Computed values

Task: estimate the scattering in proportion to the density of states in r2SCAN with spin-orbit coupling result for SrGaSiH (space group P3m1) (temperature: 600, doping: 20).
Answer: Seebeck coefficient with 10²⁰ electrons per cm³ at 600 K, with scattering in proportion to the density of states -152 μV/K and Seebeck coefficient with 10²⁰ holes per cm³ at 600 K, with scattering in proportion to the density of states 98 μV/K

Task: estimate the Boltzmann transport with scattering in proportion to the density of states (r2SCAN's bands fitted to HSE06's, with spin-orbit coupling) result for Cs2CaH4 (space group I4/mmm) (temperature: 600, bands: hse06, doping: 20).
Answer: Seebeck coefficient with 10²⁰ electrons per cm³ at 600 K, with scattering in proportion to the density of states -238 μV/K and Seebeck coefficient with 10²⁰ holes per cm³ at 600 K, with scattering in proportion to the density of states 282 μV/K

Q: What does scattering in proportion to the density of states in r2SCAN with spin-orbit coupling give for Hg5O3 (space group C2) (temperature: 600, doping: 20)?
A: The Seebeck coefficient with 10²⁰ electrons per cm³ at 600 K, with scattering in proportion to the density of states is -114 μV/K and the Seebeck coefficient with 10²⁰ holes per cm³ at 600 K, with scattering in proportion to the density of states is 296 μV/K.

Task: estimate the scattering in proportion to the density of states in r2SCAN result for Cu2ZnSiTe4 (space group Pmm2) (temperature: 600, doping: 20).
Answer: Seebeck coefficient with 10²⁰ electrons per cm³ at 600 K, with scattering in proportion to the density of states -49 μV/K and Seebeck coefficient with 10²⁰ holes per cm³ at 600 K, with scattering in proportion to the density of states -26 μV/K

Q: What does scattering in proportion to the density of states in r2SCAN with spin-orbit coupling give for Ti2CO2 (space group R-3m) (temperature: 600, doping: 20)?
A: The Seebeck coefficient with 10²⁰ electrons per cm³ at 600 K, with scattering in proportion to the density of states is -272 μV/K and the Seebeck coefficient with 10²⁰ holes per cm³ at 600 K, with scattering in proportion to the density of states is 161 μV/K.

Task: estimate the Boltzmann transport with scattering in proportion to the density of states (r2SCAN's bands fitted to HSE06's, with spin-orbit coupling) result for Y2SiCl2 (space group R-3m) (temperature: 600, bands: hse06, doping: 20).
Answer: Seebeck coefficient with 10²⁰ electrons per cm³ at 600 K, with scattering in proportion to the density of states -222 μV/K and Seebeck coefficient with 10²⁰ holes per cm³ at 600 K, with scattering in proportion to the density of states 229 μV/K

Task: estimate the Boltzmann transport with scattering in proportion to the density of states (r2SCAN's bands fitted to HSE06's, with spin-orbit coupling) result for Li4SrN2 (space group I4_1/amd) (temperature: 600, bands: hse06, doping: 20).
Answer: Seebeck coefficient with 10²⁰ electrons per cm³ at 600 K, with scattering in proportion to the density of states -49 μV/K and Seebeck coefficient with 10²⁰ holes per cm³ at 600 K, with scattering in proportion to the density of states 327 μV/K

Task: estimate the scattering in proportion to the density of states in r2SCAN with spin-orbit coupling result for KAuTe (space group Cmcm) (temperature: 600, doping: 20).
Answer: Seebeck coefficient with 10²⁰ electrons per cm³ at 600 K, with scattering in proportion to the density of states -92 μV/K and Seebeck coefficient with 10²⁰ holes per cm³ at 600 K, with scattering in proportion to the density of states 77 μV/K

Task: estimate the Boltzmann transport with scattering in proportion to the density of states (r2SCAN's bands fitted to HSE06's, with spin-orbit coupling) result for Li4CaAs2 (space group P6_3/mmc) (temperature: 600, bands: hse06, doping: 20).
Answer: Seebeck coefficient with 10²⁰ electrons per cm³ at 600 K, with scattering in proportion to the density of states -233 μV/K and Seebeck coefficient with 10²⁰ holes per cm³ at 600 K, with scattering in proportion to the density of states 77 μV/K

Task: estimate the Boltzmann transport with scattering in proportion to the density of states (r2SCAN's bands fitted to HSE06's, with spin-orbit coupling) result for TlScTe2 (space group R-3m) (temperature: 600, bands: hse06, doping: 20).
Answer: Seebeck coefficient with 10²⁰ electrons per cm³ at 600 K, with scattering in proportion to the density of states -226 μV/K and Seebeck coefficient with 10²⁰ holes per cm³ at 600 K, with scattering in proportion to the density of states 21 μV/K

Q: What does Boltzmann transport with scattering in proportion to the density of states (r2SCAN's bands fitted to HSE06's, with spin-orbit coupling) give for YCuTe2 (space group P3m1) (temperature: 600, bands: hse06, doping: 20)?
A: The Seebeck coefficient with 10²⁰ electrons per cm³ at 600 K, with scattering in proportion to the density of states is -218 μV/K and the Seebeck coefficient with 10²⁰ holes per cm³ at 600 K, with scattering in proportion to the density of states is 70 μV/K.

Q: What does scattering in proportion to the density of states in r2SCAN with spin-orbit coupling give for SrAlSnH (space group P3m1) (temperature: 600, doping: 20)?
A: The Seebeck coefficient with 10²⁰ electrons per cm³ at 600 K, with scattering in proportion to the density of states is -188 μV/K and the Seebeck coefficient with 10²⁰ holes per cm³ at 600 K, with scattering in proportion to the density of states is 37 μV/K.

Q: What does scattering in proportion to the density of states in r2SCAN with spin-orbit coupling give for β-cadmium uranate (temperature: 600, doping: 20)?
A: The Seebeck coefficient with 10²⁰ electrons per cm³ at 600 K, with scattering in proportion to the density of states is -411 μV/K and the Seebeck coefficient with 10²⁰ holes per cm³ at 600 K, with scattering in proportion to the density of states is 414 μV/K.

Task: estimate the scattering in proportion to the density of states in r2SCAN with spin-orbit coupling result for Cu2SiS3 (space group Imm2) (temperature: 600, doping: 20).
Answer: Seebeck coefficient with 10²⁰ electrons per cm³ at 600 K, with scattering in proportion to the density of states -158 μV/K and Seebeck coefficient with 10²⁰ holes per cm³ at 600 K, with scattering in proportion to the density of states 230 μV/K

Q: What does scattering in proportion to the density of states in PBEsol with spin-orbit coupling give for thorium oxytelluride (ThOTe) (space group P4/nmm) (temperature: 600, doping: 20)?
A: The Seebeck coefficient with 10²⁰ electrons per cm³ at 600 K, with scattering in proportion to the density of states is -72 μV/K and the Seebeck coefficient with 10²⁰ holes per cm³ at 600 K, with scattering in proportion to the density of states is 54 μV/K.

Q: What does Boltzmann transport with scattering in proportion to the density of states (r2SCAN's bands fitted to HSE06's, with spin-orbit coupling) give for ZrCl2 (space group C2/m) (temperature: 600, bands: hse06, doping: 20)?
A: The Seebeck coefficient with 10²⁰ electrons per cm³ at 600 K, with scattering in proportion to the density of states is -322 μV/K and the Seebeck coefficient with 10²⁰ holes per cm³ at 600 K, with scattering in proportion to the density of states is 221 μV/K.

Q: What does scattering in proportion to the density of states in r2SCAN with spin-orbit coupling give for stannite CZTS (temperature: 600, doping: 20)?
A: The Seebeck coefficient with 10²⁰ electrons per cm³ at 600 K, with scattering in proportion to the density of states is 22 μV/K and the Seebeck coefficient with 10²⁰ holes per cm³ at 600 K, with scattering in proportion to the density of states is 171 μV/K.

Q: What does Boltzmann transport with scattering in proportion to the density of states (r2SCAN's bands fitted to HSE06's, with spin-orbit coupling) give for bismuth telluroiodide (BiTeI) (space group P3m1) (temperature: 600, bands: hse06, doping: 20)?
A: The Seebeck coefficient with 10²⁰ electrons per cm³ at 600 K, with scattering in proportion to the density of states is -31 μV/K and the Seebeck coefficient with 10²⁰ holes per cm³ at 600 K, with scattering in proportion to the density of states is 67 μV/K.

Q: What does Boltzmann transport with scattering in proportion to the density of states (r2SCAN's bands fitted to HSE06's, with spin-orbit coupling) give for cesium hydride (CsH) (space group Cmcm) (temperature: 600, bands: hse06, doping: 20)?
A: The Seebeck coefficient with 10²⁰ electrons per cm³ at 600 K, with scattering in proportion to the density of states is -156 μV/K and the Seebeck coefficient with 10²⁰ holes per cm³ at 600 K, with scattering in proportion to the density of states is 252 μV/K.

Q: What does Boltzmann transport with scattering in proportion to the density of states (r2SCAN's bands fitted to HSE06's, with spin-orbit coupling) give for CuScTe2 (space group P3m1) (temperature: 600, bands: hse06, doping: 20)?
A: The Seebeck coefficient with 10²⁰ electrons per cm³ at 600 K, with scattering in proportion to the density of states is -225 μV/K and the Seebeck coefficient with 10²⁰ holes per cm³ at 600 K, with scattering in proportion to the density of states is 70 μV/K.

Q: What does scattering in proportion to the density of states in r2SCAN with spin-orbit coupling give for rhombohedral Sb2Te3 (space group R-3m) (temperature: 600, doping: 20)?
A: The Seebeck coefficient with 10²⁰ electrons per cm³ at 600 K, with scattering in proportion to the density of states is -60 μV/K and the Seebeck coefficient with 10²⁰ holes per cm³ at 600 K, with scattering in proportion to the density of states is 97 μV/K.

Q: What does scattering in proportion to the density of states in r2SCAN with spin-orbit coupling give for As2Se3 (space group R-3m) (temperature: 600, doping: 20)?
A: The Seebeck coefficient with 10²⁰ electrons per cm³ at 600 K, with scattering in proportion to the density of states is -40 μV/K and the Seebeck coefficient with 10²⁰ holes per cm³ at 600 K, with scattering in proportion to the density of states is 57 μV/K.

Q: What does scattering in proportion to the density of states in r2SCAN with spin-orbit coupling give for rutile SnO2 (space group P42/mnm) (temperature: 600, doping: 20)?
A: The Seebeck coefficient with 10²⁰ electrons per cm³ at 600 K, with scattering in proportion to the density of states is -36 μV/K and the Seebeck coefficient with 10²⁰ holes per cm³ at 600 K, with scattering in proportion to the density of states is 191 μV/K.